Crystal; Space group; Theory; Result
Li3Ho5S8; R-3m, rhombohedral; r2SCAN, with independent particles; "film extinction coefficient at 365 nm 0.11; n (film, λ = 365 nm) 2.62"
In4GeSe4; Pa-3; r2SCAN+rVV10; "min ω_opt(Γ) 37 1/cm; wavenumber of the highest vibrational mode at the Brillouin zone center with TO–LO splitting 242 1/cm; Pekar factor 1/ε_∞ − 1/ε_0 0.0374"